KCdBiCl6 in P312, no. 149 was studied in HSE06 hybrid DFT, where its compression modulus equals 14 GPa.

Within SevenNet-0 (machine-learned potential), BeCdZn2Se4 in R3m, no. 160 is found to have a compression modulus of 58 GPa.

HfTh2O3I6 in Cm, no. 8 was studied in MACE-MPA-0+D3(BJ) (machine-learned potential), where its compression modulus equals 37 GPa.

Within DFT (PBEsol), SrGa2P2 in P63/mmc, no. 194 is found to have a compression modulus of 66 GPa.

Within DFT (PBEsol), LaCuGa2Al4 in P4/mmm, no. 123 is found to have a compression modulus of 88 GPa.

YSc2In2N5 in Imm2, no. 44 was studied in PET-OMat-S (machine-learned potential), where its compression modulus equals 167 GPa.

Ba3AsBr3 in Pm-3m, no. 221 was studied in DFT (PBEsol), where its compression modulus equals 29 GPa.

Within DFT (PBEsol), Cs2Li3AgCl4I2 in P1, no. 1 is found to have a compression modulus of 9 GPa.

Within DFT (PBEsol), InGa4Al2As7 in R3m, no. 160 is found to have a compression modulus of 67 GPa.

Within DFT (PBEsol), In6AlP7 in R3m is found to have a compression modulus of 69 GPa.

CuAl2AsSe2 in I-4m2, no. 119 was studied in DFT (PBEsol), where its compression modulus equals 73 GPa.

Pt4AgTi4Cu in Pmm2, no. 25 was studied in MACE-MPA-0 (machine-learned potential), where its compression modulus equals 170 GPa.

Li2CaSiSe4 in I-4, no. 82 was studied in DFT (PBEsol), where its compression modulus equals 31 GPa.

Within PET-OMAD-S+D3(BJ) (machine-learned potential), InAlGa2Sb4 in I-4, no. 82 is found to have a compression modulus of 51 GPa.

Within DFT (PBEsol), CaAg2Se2 in P-3m1, no. 164 is found to have a compression modulus of 61 GPa.

Ti6ZnSb2 in P-62m, no. 189 was studied in DFT (PBEsol), where its compression modulus equals 125 GPa.

Within DFT (PBEsol), KNaSnF6 in P312, no. 149 is found to have a compression modulus of 22 GPa.

Within MACE-MPA-0+D3(BJ) (machine-learned potential), arsenic sulfoiodide in P21/m, no. 11 (remark: doubtful: the cell is unstable against strain in DFT) is found to have a compression modulus of 25 GPa.

Within PET-OMat-S (machine-learned potential), Hf2CoN in Cmcm, no. 63 (remark: doubtful: the cell is unstable against strain in DFT) is found to have a compression modulus of 180 GPa.

Within PET-OMat-S (machine-learned potential), ordered Mg0.75Hg0.25S in Cmmm, no. 65 (remark: doubtful: the cell is unstable against strain in DFT) is found to have a compression modulus of 73 GPa.

Within rigid-ion Morse (force field), zirconium germanate in C2221, no. 20 is found to have a compression modulus of 101 GPa. When ZrGeO4 (I41/a) is measured, the bulk modulus is 238 GPa.

Within PET-OMat-S (machine-learned potential), YCuZn5 in P4/mmm, no. 123 is found to have a compression modulus of 69 GPa.

Mg2NiO3 in Immm, no. 71 was studied in DFT (PBEsol), where its compression modulus equals 176 GPa.

Within DFT (PBEsol), AgGaSe2O8 in C2/m is found to have a compression modulus of 43 GPa.

La4Sb2S3 in P-3m1 was studied in optB88-vdW, where its compression modulus equals 35 GPa.

Within DFT (PBEsol), NbNi5 in Cmmm, no. 65 is found to have a compression modulus of 230 GPa.

Within optB88-vdW, SrYSi4 in I-4m2, no. 119 is found to have a compression modulus of 67 GPa.

MgBe2As2 in P-3m1, no. 164 was studied in r2SCAN meta-GGA, where its compression modulus equals 83 GPa.

Ba2GaVO6 in Fm-3m, no. 225 was studied in r2SCAN meta-GGA, where its compression modulus equals 172 GPa.

Zn2Sc6O in Fm-3m, no. 225 was studied in HSE06 hybrid DFT, where its compression modulus equals 79 GPa.

Zr3C2As in P63/mmc, no. 194 was studied in PET-OMat-S (machine-learned potential), where its compression modulus equals 174 GPa.

Within r2SCAN meta-GGA, InGaTe5 in I-4, no. 82 is found to have a compression modulus of 18 GPa.